First-principles data

At the r²SCAN+rVV10 level, the reaction [C5H7O2]* + Ru(chd)(CO)3 → [C5H7O2]Ru(chd)(CO)2* + CO (Ru(chd)(CO)3 = tricarbonyl(1,3-cyclohexadiene)ruthenium) at a full inhibitor layer of acetylacetone (enol) (bound by Hacac → C5H7O2* + ½ H2; 2.5 per nm²), less one molecule per cell, on Ru(0001) (clean surface) (surface cell area 1.57 nm²) (remark: an unconfirmed saddle) shows a reacting Ru-O distance at the transition state of 3.18 Å and a reacting Ru-C distance at the transition state of 2.65 Å.